Computed values

| crystal | space group | system | experiment | functional | remark | result |
|---|---|---|---|---|---|---|
| LaZrMn4 | F-43m, No. 216 | 1/1 superlattice | - | DFT (PBEsol) | - | mass per unit volume 8.204 g/cm3; mean nearest-neighbor separation 2.657 angstrom; cell length a 7.141 angstrom; avg. distance from Zr to its 16 NNs 2.992 angstrom; avg. distance from La to its 16 NNs 2.995 angstrom |
| ScTlCu2O4 | P-6m2, No. 187 | 2/2 superlattice | - | r2SCAN meta-GGA | - | mass per unit volume 6.540 g/cm3; mean nearest-neighbor separation 1.919 angstrom; cell length a 3.331 angstrom; c 23.27 angstrom; avg. distance from Sc to its 6 NNs 2.156 angstrom; avg. distance from Tl to its 6 NNs 2.267 angstrom |
| RuPt4Au | Amm2 | - | - | DFT (PBEsol) | - | mass per unit volume 19.73 g/cm3; mean nearest-neighbor separation 2.706 angstrom; cell length a 4.587 angstrom; b 2.737 angstrom; c 14.46 angstrom; avg. distance from Au to its 12 NNs 2.804 angstrom |
| Fe6AlGa | Pmmm | 3 + 3 superlattice | - | DFT (PBEsol) | - | mass per unit volume 7.893 g/cm3; mean nearest-neighbor separation 2.448 angstrom; cell length a 4.004 angstrom; b 5.664 angstrom; c 12.02 angstrom; avg. distance from Ga to its 8 NNs 2.453 angstrom |
| BaSrPb2Br2 | R-3m | 2 + 2 superlattice | - | DFT (PBEsol) | - | mass per unit volume 6.342 g/cm3; mean nearest-neighbor separation 3.117 angstrom; cell length a 4.917 angstrom; c 59.97 angstrom; avg. distance from Ba to its 7 NNs 3.372 angstrom; avg. distance from Sr to its 7 NNs 3.264 angstrom |
| NbMoNi6 | P-3m1, No. 164 | 2/2 superlattice | - | r2SCAN meta-GGA | - | mass per unit volume 9.505 g/cm3; mean nearest-neighbor separation 2.504 angstrom; cell length a 5.049 angstrom; c 8.563 angstrom; avg. distance from Mo to its 12 NNs 2.551 angstrom; avg. distance from Nb to its 12 NNs 2.572 angstrom |
| BaSrNi2Sn2 | Cm, No. 8 | 1/1 superlattice | - | r2SCAN meta-GGA | - | mass per unit volume 6.049 g/cm3; mean nearest-neighbor separation 2.666 angstrom; b 4.418 angstrom; c 5.867 angstrom; lattice parameter β (conventional cell) 100.2 degrees; average nearest-neighbor distance for strontium atoms 2.917 angstrom |
| BaEuZn4Si3Ge | Cm, No. 8 | 2/2 superlattice | - | DFT (PBEsol) | - | mass per unit volume 6.202 g/cm3; mean nearest-neighbor separation 2.620 angstrom; cell length a 10.12 angstrom; b 6.141 angstrom; c 12.19 angstrom; lattice parameter β (conventional cell) 90.02 degrees |
| Ba2PtAu | R3m | - | - | r2SCAN meta-GGA | - | mass per unit volume 6.843 g/cm3; mean nearest-neighbor separation 3.048 angstrom; cell length a 4.749 angstrom; c 24.85 angstrom; avg. distance from Au to its 3 NNs 2.742 angstrom |
| SrO | P63/mmc | - | SrO (cubic, Fm-3m): density 5.1 g/cm³ (298 K) | HSE06 hybrid DFT | - | mass per unit volume 5.104 g/cm3; mean nearest-neighbor separation 2.567 angstrom; cell length a 3.545 angstrom; c 6.196 angstrom; avg. distance from Sr to its 6 NNs 2.567 angstrom |
| LaYN2 | P4/nmm | 2 + 2 superlattice | - | r2SCAN meta-GGA | - | mass per unit volume 6.338 g/cm3; mean nearest-neighbor separation 2.431 angstrom; cell length a 3.601 angstrom; c 10.34 angstrom; avg. distance from La to its 6 NNs 2.623 angstrom; avg. distance from Y to its 6 NNs 2.497 angstrom |
| Sc4AuCuAgCd | R3m, No. 160 | 1/1 superlattice | - | r2SCAN meta-GGA | - | mass per unit volume 7.023 g/cm3; mean nearest-neighbor separation 2.855 angstrom; cell length a 4.797 angstrom; c 23.52 angstrom; avg. distance from Ag to its 14 NNs 3.150 angstrom; avg. distance from Cu to its 14 NNs 3.128 angstrom |
| VPdIr4 | C2/m, No. 12 | - | - | r2SCAN meta-GGA | - | mass per unit volume 18.24 g/cm3; mean nearest-neighbor separation 2.697 angstrom; cell length a 4.672 angstrom; b 8.154 angstrom; c 4.675 angstrom; lattice parameter β (conventional cell) 108.8 degrees |
| ZrPd2Zn | P63/mmc, No. 194 | - | - | r2SCAN meta-GGA | - | mass per unit volume 9.029 g/cm3; mean nearest-neighbor separation 2.648 angstrom; cell length a 4.285 angstrom; c 8.546 angstrom; avg. distance from Zn to its 6 NNs 2.585 angstrom |
| VZnAlGa | Pmm2, No. 25 | 4/4 superlattice | - | r2SCAN meta-GGA | - | mass per unit volume 6.226 g/cm3; mean nearest-neighbor separation 2.583 angstrom; cell length a 3.651 angstrom; b 3.656 angstrom; c 17.03 angstrom; avg. distance from Ga to its 12 NNs 2.741 angstrom |
| In8BiSb | P-3m1, No. 164 | 2/2 superlattice | - | r2SCAN meta-GGA | doubtful: differences from other cells or methods may come from unequal k-meshes, smearings or other settings | mass per unit volume 7.556 g/cm3; mean nearest-neighbor separation 3.369 angstrom; cell length a 3.373 angstrom; c 55.73 angstrom; avg. distance from Bi to its 12 NNs 3.423 angstrom; avg. distance from Sb to its 12 NNs 3.373 angstrom |